Simulation summary

When the reaction O-H* + HfCp(NMe2)3 → O-Hf(C5H5)(NMe2)2* + HNMe2 (HfCp(NMe2)3 = (cyclopentadienyl)tris(dimethylamido)hafnium) at a full inhibitor layer of acetic acid (bound by AcOH + OH* → C2H3O2* + H2O; 3.4 per nm²), less one molecule per cell, on amorphous SiO2 with 4.1 OH/nm² (surface cell area 1.45 nm², p = 10 Pa) is calculated with transition-state theory on rev-vdW-DF2//r²SCAN+rVV10 (remark: not checked against measurements; from a constrained structure, not a true saddle; one patch of a glass that a learned potential made; the slab has a lower form; with estimated vibrations), the Arrhenius activation energy E_a with the adsorbed state as initial state, T = 250 °C is 0.61 eV, the base-10 logarithm of the unimolecular rate constant from the adsorbed state in s⁻¹ at 250 °C is 4.4, the log10(k_−1/s⁻¹) for the reverse step at 250 °C is 2.3 and the log10 of the reactive uptake coefficient at 250 °C is -8.2.